Computed values

crystal; space group; case; theory; remark; result
zirconium nitride; No. 225; W randomly substituted for Zr, 12.0 per 100 lattice sites, or 24% of the Zr sites, atoms at rest, averaged over directions; r²SCAN + Kubo-Greenwood on PBEsol geometries; -; "residual resistivity 118 μΩ cm; residual resistivity per defect concentration 9.8 μΩ cm per % of sites"
silver; No. 225; nitrogen interstitial at a coherent twin boundary (CTB) lying on (111); PBEsol on rescaled r²SCAN geometries (VASP); not checked against measurements; segregation energy (on the lowest site in the fault, negative if bound) -0.118 eV
tetragonal strontium titanate; No. 140; Cr(Ti), charge +1, spin 1/2, about C1 symmetry, nucleus: Ti with 6 O at 1.83 to 2.09 Å, 3.94 Å from the atom with the most spin; HSE06; "hardly checked against measurements for such a metal; some of the distortion may be the host's own"; "principal ⁴⁷Ti hyperfine value (smallest in size) 0.59 MHz; principal ⁴⁷Ti hyperfine value (middle in size) 0.71 MHz; principal ⁴⁷Ti hyperfine value (largest in size) 0.72 MHz; core-polarization part of the isotropic ⁴⁷Ti hyperfine coupling 0.05 MHz"
aqueous cleavage of the Si-O bond of SiF-O at a bridgehead of the cage Si(OSiH2O)3SiH (a cluster model of SiO2) by H3PO4; -; 3 further explicit waters, etchant at 1 mol/L, associative path; ωB97M-V/SMD//B3LYP-D4; this method missed its lab check; "gas-phase electronic part of the Gibbs energy barrier at 25 °C -60.6 kJ/mol; continuum solvation part of the Gibbs energy barrier at 25 °C 51.4 kJ/mol; zero-point part of the Gibbs energy barrier at 25 °C 4.0 kJ/mol; thermal enthalpy part of the Gibbs energy barrier at 25 °C -5.4 kJ/mol; entropic (-TΔS) part of the Gibbs energy barrier at 25 °C 71.9 kJ/mol"